At the rVV10 level, 1T-titanium(IV) sulfide (P-3m1) (-1% uniaxial strain along [11-20]) shows a density of states within about 0.2 eV of the Fermi energy of 0.152 states/eV per atom, a mean Fermi velocity ⟨v_F⟩ of 2.543 10⁵ m/s, an energy relative to the unstrained structure of 0.782 meV atom⁻¹ and a uniaxial stress (tension positive) of -1.259 GPa.

At the DFT-PBEsol level, Si2Al (P4/mmm) shows a density of states within about 0.2 eV of the Fermi energy of 0.399 states/eV per atom, a mean Fermi velocity ⟨v_F⟩ of 10.13 10⁵ m/s, an isotropically averaged Drude plasma energy of 11.01 eV, an intraband plasma frequency ω_p (E ∥ ab) of 11.02 eV, a c-axis unscreened plasma energy of 10.98 eV and a ρ × λ (directional average) of 5.577 10⁻¹⁶ Ω m².